First-principles data

Calculations on Zr2PtSb3 [P-4m2] with r2SCAN+rVV10 yield a volume of 22.2 Å³ per atom.